DFT results

| compound | symmetry | system | method | remark | formation enthalpy [eV] |
|---|---|---|---|---|---|
| MnRh6SiAs3 | #187 | As(Rh) (q = 0) (4-fold site), 33-atom supercell, referenced to the pure elements | r²SCAN+rVV10 | doubtful: it includes the strain energy of another functional's geometry | 3.25 |
| AgCu8In3 | #156 | V(Cu) (q = 0) (site 4 of 4), 36-atom supercell, referenced to the pure elements | r2SCAN | - | 0.83 |
| Pb4S2SeTe | #5 | S(Se) (q = 0), 32-atom supercell, referenced to the pure elements | HSE06 | doubtful: it includes the strain energy of another functional's geometry | 0.24 |
| Mg3Pb5S8 | #38 | V(S) (q = 0) (site 2 of 6), 32-atom supercell, referenced to the pure elements | HSE06 | doubtful: it includes the strain energy of another functional's geometry | 2.56 |
| TaNb2Fe8Al | P3m1 | neutral Nb vacancy (next to 3 Al, 12 Fe and 1 Ta), 36-atom cell, from the pure elements | PBEsol | - | 3.64 |
| TaNb7As3P5 | #5 | Nb(As) (q = 0) (next to 6 Nb), 32-atom supercell, referenced to the pure elements | r2SCAN | - | 4.43 |
| Ta3NbW8 | #156 | Nb(Ta) (q = 0) (next to 8 W), 36-atom supercell, referenced to the pure elements | HSE06 | doubtful: it includes the strain energy of another functional's geometry | 0.08 |
| Mo3ReS6Se2 | #25 | V(Mo) (q = 0) (next to 2 S and 4 Se), 24-atom supercell, referenced to the pure elements | LDA | doubtful: it includes the strain energy of another functional's geometry | 5.69 |
| Zr6MnSi2 | #157 | Mn(i) (q = 0), 27-atom supercell, referenced to the pure elements | r²SCAN+rVV10 | - | 1.78 |
| Zr3Co4Ge2Si2 | #71 | Co(Ge) (q = 0), 33-atom supercell, referenced to the pure elements | SevenNet-0 (machine-learned potential) | - | 1.29 |
| MgNbPd6 | #123 | V(Pd) (q = 0) (next to 4 Mg and 8 Pd), 32-atom supercell, referenced to the pure elements | HSE06 | doubtful: it includes the strain energy of another functional's geometry | 1.86 |
| CaPb2SnTe4 | #10 | V(Te) (q = 0) (next to 1 Ca, 3 Pb and 2 Sn), 32-atom supercell, referenced to the pure elements | PBEsol | - | 2.24 |